Computed values

| Formula | Space group | Case | Functional | Remark | Result |
|---|---|---|---|---|---|
| Ir(111), with a quarter layer of O in fcc hollows (2×2) | - | C atom (bonded to 3 H and C; one of 2 alike) of intact adsorbed AlMe2(OiPr), coverage 0.98 per nm² | PBEsol ΔSCF on r2SCAN+rVV10 geometries | not checked against measurements; at best metastable, as a reacted form is lower | core-level C 1s binding-energy shift (relative to C bonded to 3 H and C in gaseous AlMe2(OiPr), after adding the adsorbate-free surface's work function) -0.75 eV |
| polar Pca2₁ phase of ZrO2 with 6.25 cat.% In and compensating vacancies on 1.56% of O sites | - | zero external stress, one Zr30In2O63 SQS supercell, one domain, index 1 for the long axis and 3 for the polar axis, pointing along P relative to fluorite | DFT-LDA | not checked against measurements | piezoelectric charge constant d33 -2.8 pm/V; piezoelectric charge constant d31 -0.5 pm/V; piezoelectric charge constant d32 -2.6 pm/V; piezoelectric charge constant d15 -0.9 pm/V; piezoelectric charge constant d24 9.3 pm/V; thin-film piezoelectric coefficient d33,f along c, substrate-clamped -3.92 pm/V |
| Langmuir-Hinshelwood step O* + C5H5* → OH* + cyclo[CCHCHCHCH]* on the (211) facet of Rh | - | - | rev-vdW-DF2 | - | C–H distance in the transition state, breaking bond 1.45 Å; H–O distance in the transition state, forming bond 1.18 Å; TS imaginary mode frequency with a frozen slab (absolute value) 1271 cm^-1; q_ads(TS), net Bader charge -0.85 e; zero-point energy contribution to the forward activation barrier -0.17 eV |
| intermetallic PtAl2 | Fm-3m | Pt–vacancy pair on the Al sublattice | r²SCAN | this method missed its lab check on diffusion in compounds; its lowest form is 2 × Al vacancy plus Pt interstitial; a lower path may exist | migration energy 1.65 eV; Q (formation plus migration), stoichiometric crystal at 300 °C 5.61 eV; migration energy referenced to the lowest-energy metastable state on the migration path 0.89 eV |
| β-Si3N4 | - | Ta_{Si} center, minimum-energy configuration at every charge state | r²SCAN | not checked against measurements | lowest principal value of the defect elastic dipole, q = +1, Fermi energy at the valence-band maximum (expansion positive) 10.3 eV; intermediate principal component of the defect elastic dipole in charge state +1, Fermi energy at the valence-band maximum, positive for a defect that expands the host 16.0 eV; highest elastic dipole principal value for the defect with charge +1, Fermi level at the top of the valence band (expansion positive) 18.3 eV |
| bare Mo(110) substrate | - | ordered monolayer of the phosphonic acid C18H39O3P (R-PO(OH)2 → RPO3H* + ½ H2, R = octadecyl), areal density 4.77 nm⁻², 1-molecule supercell | r2SCAN+rVV10 on rev-vdW-DF2 geometries | not checked against measurements | ΔE_rxn per molecule (vs uncoated surface + gas, negative if favourable) -4.58 eV; work function Φ of the uncoated substrate 4.76 eV |
| gaseous TiCl3(OAc) | - | - | PBE0-D3(BJ) | - | minimum Ti-Cl distance from the central atom to a ligand 2.173 Å; longest Ti-Cl bond length, centre to ligand 2.191 Å; minimum Ti-O distance from the central atom to a ligand 2.000 Å; longest Ti-O bond length, centre to ligand 2.093 Å; intrinsic atomic orbital (IAO) charge of the central Ti atom 1.31 e; net atomic charge of the central titanium atom by Bader partitioning 2.17 e |
| 1L-HfSe2 on polar 1L-Ga2Se3 (α-In2Se3 type) | - | 1×1-on-1×1 interface, polar layer strained to the common lattice, its dipole oriented away from the HfSe2 adjoining its hexacoordinate side | rev-vdW-DF2 with spin-orbit coupling | not checked against measurements | valence band maximum at the Γ point with respect to the top-surface vacuum level -5.489 eV; layer 1 contribution to the VBM (layers counted from the bottom) 1 %; layer 2 contribution to the VBM (layers counted from the bottom) 99 %; conduction band edge at M with respect to the vacuum level above the slab -5.233 eV; CBM weight on layer 1 from the bottom 14 %; CBM weight on layer 2 from the bottom 86 % |
| the gas-phase dissociative electron attachment e⁻ + GeH3Me → GeH2Me + H⁻ | - | - | B2GP-PLYP-D3(BJ)//ωB97X-D3(BJ) | not checked against measurements | thermodynamic energy threshold E_thr at 0 K 3.03 eV |
| alpha-Al2O3 | R-3c | In migration by the interstitial mechanism, path: the lowest for long-range travel along one line, charge +1 | r²SCAN | not checked against measurements | migration energy 1.58 eV |
| α-cristobalite SiO2(101) with 4.9 Si-H per nm² | - | MoOCl4 adsorbed, 1.63 nm² cell, gas at 10 Pa | transition-state theory on rev-vdW-DF2//r2SCAN+rVV10 | not checked against measurements | log₁₀ of the equilibrium fractional surface coverage of the undissociated molecule at 250 °C, reactions excluded -9.5 |
| ferroelectric orthorhombic HfO2 | - | Vac_{Hf} center, N↑ − N↓ equivalent to 1 μB at q = -1 and 0 μB at q = -2 | HISS + one-dimensional multiphonon theory with HSE06 coupling | from an extrapolated curve; near or past the s-wave limit, so it only shows fast capture; such values missed their lab check badly, and real capture can be far faster | hole capture cross-section σp at 300 K via direct multiphonon emission, defect charge q = -2 before capture 3.1e-14 cm² |